Calculations on a surface Ir atom (bonded to O and 9 Ir, and to C of the adsorbate; 1.0 Å below the adsorbate-free surface's top heavy atom) beside the adsorbed product of the step Pt(MeCp)Me3 → C9H15Pt* + H* (Pt(MeCp)Me3 dissociates at a C-H bond of the ring's methyl) on (2×2)-O_fcc/Ir(111) at θ_O = 0.25 (coverage 0.98 per nm²) with PBEsol ΔSCF on r2SCAN+rVV10 geometries (remark: its lab check passed, but had no case like this; the product may have lower forms) yield a binding energy of the Ir 4f7/2 photoemission line (zero at the Fermi level, calibrated using one measured line) of 60.85 eV and an Ir 4f7/2 chemical shift referenced to the substrate's own Ir 4f7/2 line of 0.04 eV.